Computed values

According to GGA-PBE, ordered Sn$_{0.5}$Ge$_{0.5}$C (R3m) has a lattice constant a of 3.434 Å, a cell length c of 16.86 Å, a volumetric mass density of 6.232 g/cc, an average nearest-neighbour interatomic distance of 2.042 Å and an average distance from Ge to its 4 nearest neighbors of 2.054 Å.

At the GGA-PBE level, an isolated sheet of Bi$_2$Sb$_4$TeSe$_8$ (remark: doubtful: it includes the strain energy of another functional's geometry) shows a ΔE$_{mix}$ vs. isostructural 2D Bi$_2$Sb$_4$Te$_9$ and 2D Bi$_2$Sb$_4$Se$_9$ of 13.12 meV per atom.